At the hybrid DFT (HSE06) level, tetragonal (P42/nmc) Hf0.25Zr0.75O2 with Sr on 3.12% of the cation sites and compensating vacancies on 1.56% of the O sites (stress-free, one quasi-random Zr24Hf7SrO63 cell) (remark: not checked against measurements; the tetragonal cell is distorted, and is tetragonal only on average) shows a calculated energy band gap (counting any defect levels) of 5.67 eV.

At the DFT (r2SCAN) level, fluorine substituting for oxygen in amorphous indium gallium zinc oxide (In:Ga:Zn = 1:1:2) (O site originally coordinated by two Zn (1.88, 1.88 Å) and one In (2.08 Å), Fermi level at the CBM, referenced to ½F<sub>2</sub> and ½O<sub>2</sub>) (remark: a learned potential made the glass; not checked against measurements; one site in one model; may include the glass's own relaxation; in a larger cell the conduction band may take its electrons; includes a lasting rearrangement of the glass) shows an energy required to form the defect in charge state -1 of 0.59 eV.

According to PBE0-D3(BJ)//ωB97X-D3(BJ), the gas-phase dissociative ionization e⁻ + SiH3(OPh) → SiH2(OPh)⁺ + H + 2 e⁻ (remark: not checked against measurements) has a thermodynamic energy threshold E<sub>thr</sub> at 0 K of 10.84 eV.

At the r2SCAN+rVV10 level, the MoN(0001)/w-GaN(0001)/MoN(0001) junction in short circuit with N termination of both electrodes (8-cation-layer film, MoN electrodes (NiAs structure) strained to the film's lattice, monodomain, sharp interfaces) (remark: not checked against measurements) shows a bulk ⟨Δz⟩ (mean out-of-plane polar cation–anion offset) of 0.64 Å.

According to DFT (PBEsol), a 4-atom Ru cluster on θ-TaN(0001) with a full layer of NH in the sites of the next N (minimum-energy piled-up or vertical arrangement) (remark: an idealized termination) has a minimum Ru–Ru distance within the cluster of 2.22 Å, a min. distance to a surface nitrogen atom of 2.01 Å, a Σq_Bader over the cluster atoms of 0.65 e, a net Hirshfeld spin moment of the cluster of 3.6 Bohr magnetons and a cluster/support interaction energy with the isolated cluster kept at its adsorbed geometry (positive for attraction) of 4.23 eV.

According to ωB97X-D3(BJ), the gas-phase ligand-exchange reaction NbI<sub>5</sub> + Si<sub>2</sub>H<sub>6</sub> → NbHI<sub>4</sub> + SiH<sub>3</sub>SiH<sub>2</sub>I has a new Nb–H bond length in the first product of 1.69 Å, a Mayer's bond order for the new niobium-hydrogen bond in the first-listed product of 0.92, a net atomic charge of Nb in the first product by Hirshfeld partitioning of 0.45 e, an interatomic distance R(Si-I) of the newly created bond in the second product of 2.43 Å, a second-product Mayer bond order for the newly created Si–I bond of 1.12 and a Hirshfeld partial charge on Si at the reaction center of the second product of 0.19 e.

At the HSE06 on r2SCAN geometries level, an O atom (bonded to 2 Ga and 1 Zn; to 2 Ga and 2 Zn without the defect; 2.93 Å from the defect) at interstitial H (charge +1; as a hydroxyl; nearest metals Zn at 2.6 Å, Zn at 2.6 Å, In at 2.8 Å, In at 2.9 Å and Ga at 3.2 Å) in a-InGaZnO<sub>4</sub> at a low density of 5.24 g/cm³ (remark: such values missed their lab check; a learned potential made the glass) shows a ¹⁷O C_Q of 5.98 MHz.

At the r2SCAN-D4//ωB97X-D3(BJ) level, the gas-phase dissociative electron attachment e⁻ + GeMe3(vinyl) → GeMe2(vinyl) + CH3⁻ (remark: not checked against measurements) shows a thermodynamic energy threshold E<sub>thr</sub> at 0 K of 3.21 eV.

According to DFT (r2SCAN), trigonal SiO<sub>2</sub> (space group P3<sub>1</sub>21, No. 152) (α-quartz phase, tensile loading in the [0001] direction, remaining stresses relaxed to zero) has a transverse strain along [2-1-10] at 1% tensile strain of -0.1 %, a transverse strain along [2-1-10] at 2.5% tensile strain of -0.3 %, a transverse strain along [2-1-10] at 5% tensile strain of -0.4 %, a transverse strain along [2-1-10] at 7.5% tensile strain of -0.5 %, a transverse strain along [2-1-10] at 10% tensile strain of -0.5 % and a transverse strain along [2-1-10] at 12.5% tensile strain of -1.2 %.

According to r2SCAN with HSE06 band edges, the point defect Ta<sub>Al</sub> in monoclinic Al<sub>7</sub>InN<sub>8</sub> (space group Cm, No. 8) (ordered alloy, 4-fold N-coordinated 4b site, mean host bond length 1.90 Å, pure-element chemical potentials) (remark: not checked against measurements) has a defect formation energy with E<sub>F</sub> halfway between the VBM and CBM of 1.56 eV and a favoured charge state with the Fermi energy at the middle of the band gap of 2 e.

At the scalar-relativistic r2SCAN level, an isolated neutral Mn–Co atom pair (manganese projectile, cobalt target at rest, energies in the laboratory system, classical scattering by the repulsive branch of the lowest state identified) (remark: not checked against measurements) shows an elastic stopping cross section at 193 eV of 283 eV Å², an elastic stopping cross section at 580 eV of 537 eV Å², an elastic stopping cross section at 1932 eV of 983 eV Å² and an elastic stopping cross section at 5797 eV of 1570 eV Å².

At the B3LYP-D4/C-PCM with no outer waters level, aqueous-phase [Zn(H<sub>2</sub>PO<sub>4</sub>)<sub>2</sub>(H<sub>2</sub>O)<sub>3</sub>] (trigonal bipyramidal, singlet, ligand bound by 2 phosphoryl O, protonated at phosphoryl O ×4; ligand, in any protonation state: phosphate) shows a shortest bond length from Zn to the ligand's phosphoryl O of 1.985 Å, a longest bond length from Zn to the ligand's phosphoryl O of 2.002 Å, a shortest zinc–water bond length of 2.062 Å and a longest Zn–O(aqua) distance of 2.159 Å.

At the r2SCAN + dilute-defect thermodynamics level, the point defect Va<sub>Al</sub> in cubic LaAl<sub>2</sub> (space group Fd-3m, No. 227) (remark: this method missed its lab check on diffusion in compounds) shows an E<sub>f</sub>^eff (300 °C, stoichiometric) of 1.38 eV, an Arrhenius formation energy at 300 °C in Al-rich material (0.2 at.% excess Al) of 1.96 eV and an Arrhenius formation energy at 300 °C in La-rich material (0.2 at.% excess La) of 0.68 eV.

At the PBEsol ΔSCF on r2SCAN+rVV10 geometries level, a surface O atom (bonded to 2 Al, and to Si of the adsorbate; 0.2 Å above the adsorbate-free surface's top heavy atom) beside intact adsorbed trisilylamine on pristine α-Al<sub>2</sub>O<sub>3</sub>(0001) (θ = 0.73 nm⁻²) (remark: its lab check passed, but had no case like this; at best metastable, as a reacted form is lower) shows an O 1s binding energy (referenced to the vacuum level of the adsorbate-free surface, calibrated to one measured line) of 537.13 eV and an O 1s chemical shift referenced to the substrate's own O 1s line of 1.67 eV.

At the dielectric-dependent range-separated hybrid r2SCAN level, intralayer Ti interstitial in free-standing monolayer 2H-WSe<sub>2</sub> (remark: the same atoms are lower as another defect; such values missed their lab check) shows a (-/2-) thermodynamic transition level above the valence band edge of 2.78 eV, a (-/2-) thermodynamic transition level below the conduction band edge of -0.20 eV and a vacuum-referenced (-1/-2) charge transition level of -2.99 eV.

According to r2SCAN+rVV10//rev-vdW-DF2, the surface reaction MoF<sub>2</sub>(ads) + H(ads) → MoF(ads) + HF(ads) on Mo(111) (remark: the same calculation in rev-vdW-DF2 missed its lab check) has an activation barrier with respect to the separately adsorbed reactants of 1.93 eV.

According to LDA on r2SCAN+rVV10 geometries, a polar Pca2_1 Hf<sub>0.5</sub>Zr<sub>0.5</sub>O<sub>2</sub>(001) slab between the (110) faces of two molybdenum electrodes shorted together (single-domain ordered-alloy slab with 8 cation planes, bcc molybdenum strained to fit it, atomically abrupt interfaces, polarization measured from the cubic fluorite structure) (remark: the same calculation in r2SCAN+rVV10 missed its lab check; includes any change in the interface's bonding) has a change in electron Schottky barrier height on polarization reversal (P away from minus toward the electrode) of 0.21 eV.

According to PBEsol on r2SCAN geometries, interstitially incorporated Sc in amorphous SiO<sub>2</sub> (+1 charge state, average over supercells) (remark: the same calculation in r2SCAN missed its lab check; a learned potential made the glass; an electronic state is unsure; a lower path may be missing) has a migration barrier over 10 Å from the lowest-energy site of 2.79 eV.

According to DFT (r2SCAN), a Zn atom (bonded to 4 O; 3.58 Å from the defect) at interstitial H (charge +1; as a hydroxyl; nearest metals Ga at 2.3 Å, Zn at 2.6 Å, Ga at 2.7 Å, Zn at 2.9 Å and Zn at 3.1 Å) in amorphous gallium zinc oxide with an atomic Ga:Zn ratio of 1:5 (remark: not checked against measurements; a learned potential made the glass; without the cell's charged background, about 0.2 eV higher per unit of positive charge; with the core hole its sign may differ) has an initial-state chemical shift of the Zn 1s binding energy from its mean in the defect-free film of -0.70 eV and a change in the atom's initial-state Zn 1s binding energy on introducing the defect of 0.15 eV.

According to PBEsol (partly with r2SCAN force constants) + T-matrix and Boltzmann transport, interstitial Na in cubic BAs (space group F-43m) (charge +1, no free-carrier scattering, 1e20 defects/cm³) (remark: the same calculation in r2SCAN missed its lab check on dopants that give free carriers) has an average inverse relaxation time for phonon-defect scattering at 1.5 THz (force-constant change ΔK only) of 0.14 ns⁻¹, an average inverse relaxation time for phonon-defect scattering at 2 THz (force-constant change ΔK only) of 0.46 ns⁻¹, an average inverse relaxation time for phonon-defect scattering at 3 THz (force-constant change ΔK only) of 2.9 ns⁻¹, an average inverse relaxation time for phonon-defect scattering at 4 THz (force-constant change ΔK only) of 20 ns⁻¹, an average inverse relaxation time for phonon-defect scattering at 6 THz (force-constant change ΔK only) of 93 ns⁻¹ and an average inverse relaxation time for phonon-defect scattering at 8 THz (force-constant change ΔK only) of 75 ns⁻¹.

At the RPBE//rev-vdW-DF2 level, MoN(PF<sub>3</sub>)<sub>3</sub> adsorbed on the Mo/N-terminated (001) surface of β-Mo<sub>2</sub>N (remark: the same calculation in rev-vdW-DF2 missed its lab check; the program warned about an electronic state) shows a formation energy w.r.t. Mo(s) + HF(g) + PH<sub>3</sub>(g) + NH<sub>3</sub>(g) + H<sub>2</sub>(g) of -3.74 eV.

At the r2SCAN+rVV10 level, the reaction Mo(PhEt)2 → C16H19Mo* + H* (by C-H scission; Mo(PhEt)2 = bis(ethylbenzene)molybdenum) at a full inhibitor layer of ethanol (bound by EtOH → C2H5O* + ½ H2; 6.7 per nm²), less one molecule per cell, on bare W(110) slab (A = 1.48 nm² per cell) (remark: not checked against measurements; the inhibitors move aside, over an unknown barrier; the reference layer relaxed to a lower form) shows an E(adsorbed products) − E(separated reactants) of -0.35 eV.

At the RPBE//r2SCAN+rVV10 level, the reaction Hf* + 4 F* + 2 PMe3(g) → Hf vacancy + HfF4(PMe3)2(g) at a top Hf atom (originally bonded to already come out onto the surface, 6.3 Å from its site, and has 6 F) on fluorinated (-111)-oriented slab of monoclinic HfO<sub>2</sub> with 18.3 × 10¹⁴ fluorine atoms per cm² (on a reconstructed surface, cell area 1.31 nm²) (remark: not checked against measurements; the surface has many rebuilt forms, and lower ones may exist; the surface is metastable, as it has a lower form) shows an energy of the overall reaction per atom removed of 0.28 eV.

At the detailed balance with unit sticking on optB88-vdW//rev-vdW-DF2 level, Al(iPr-amd)Cl<sub>2</sub>/NiAl(110) (Al/Ni termination) (iPr-amd: N,N'-diisopropylacetamidinate) (remark: the same calculation in rev-vdW-DF2 missed its lab check on binding energies) shows a log10 of the thermal desorption rate constant k<sub>des</sub> in s⁻¹ at 200 °C of 6.7, a log10 of the thermal desorption rate constant k<sub>des</sub> in s⁻¹ at 300 °C of 9.0 and a log10 of the thermal desorption rate constant k<sub>des</sub> in s⁻¹ at 400 °C of 10.6.

At the r2SCAN-D4//ωB97X-D3(BJ) level, the gas-phase dissociative ionization e⁻ + InH3(py) → InH3⁺ (as loosely held pieces) + pyridine + 2 e⁻ (py: pyridine) (remark: not checked against measurements) shows a thermodynamic energy threshold E<sub>thr</sub> at 0 K of 10.35 eV.

According to optB88-vdW//rev-vdW-DF2, CO<sub>2</sub>(ads) on Ir(111) (remark: the same calculation in rev-vdW-DF2 missed its lab check) has an energy of adsorption (negative = exothermic) of -0.22 eV and a formation energy w.r.t. H<sub>2</sub>O(g) + CH<sub>4</sub>(g) + H<sub>2</sub>(g) of 1.65 eV.

At the HSE06 (relaxed in HSE06) level, interstitial H in amorphous In-Ga-Zn oxide (In:Ga:Zn = 1:3:2) (168-atom sample no. 2) (remark: a learned potential made the glass; not checked against measurements; the RPA puts such levels lower in energy) shows a level depth E<sub>C</sub> − ε(+1/-1) with each charge at its own most stable site (charge -1 limited to the hydride form) of -0.59 eV and a CTL (+1/-1) depth from the CBM, most stable site at each charge of -0.43 eV.

At the transition-state theory on RPBE//r2SCAN+rVV10 level, the reaction PH3(g) → PH2* + H* (dissociative adsorption) at the two atoms of one dimer (bare Ge and bare Ge) on otherwise Cl-covered Ge(001)-2×1 (2.56 nm² cell) (remark: r2SCAN+rVV10 missed its lab check on barriers) shows a log₁₀ of the rate of crossing the barrier from the gas, per free site, in s⁻¹, at p = 1 Torr and T = 400 °C of -0.8, a log₁₀ of the rate of crossing the barrier from the gas, per free site, in s⁻¹, at p = 1 Torr and T = 500 °C of -0.4, a log10 k (s⁻¹) for barrier crossing from the adsorbed state, 300 °C of 3.1, a log10 k (s⁻¹) for barrier crossing from the adsorbed state, 400 °C of 4.5 and a log10 k (s⁻¹) for barrier crossing from the adsorbed state, 500 °C of 5.5.

According to HSE06 on r2SCAN+rVV10 geometries, monoclinic HfO<sub>2</sub> (P21/c) (ε<sub>xx</sub> = ε<sub>yy</sub> = -3% referred to the polar phase's (011) plane, this phase's own lowest-energy orientation) (remark: not checked against measurements) has a relative energy (polar Pca2_1 film = 0) of -144.2 meV per formula unit.

At the ωB97M-V//ωB97X-D3(BJ) level, the polar dissociation of an isolated Ti(O)H<sub>2</sub> molecule to Ti(O)H⁺ and H⁻ by electron impact (remark: not checked against measurements) shows a thermodynamic energy threshold E<sub>thr</sub> at 0 K of 9.56 eV.

At the r2SCAN + one-dimensional multiphonon theory with HSE06 coupling level, Sn on Si's site next to interstitial Si in diamond cubic Si (space group Fd-3m) (net spin 0 μB at charge +2 and 1 μB at charge +1) (remark: one charge is never the lowest (negative U); from an extrapolated curve; other routes probably dominate; near or past the s-wave limit, so it only shows fast capture; such values missed their lab check badly, and real capture can be far faster) shows an electron capture cross-section σ<sub>n</sub> at 300 K via direct multiphonon emission, defect charge q = +2 before capture of 7.9e-13 cm².

At the ωB97M-V//ωB97X-D3(BJ) level, the gas-phase dissociation HiPr-fmd⁺ → iPr-fmd⁺ (rearranged) + H (parent molecule: N,N'-diisopropylformamidine) (remark: not checked against measurements) shows a dissociation energy at 0 K of 1.83 eV.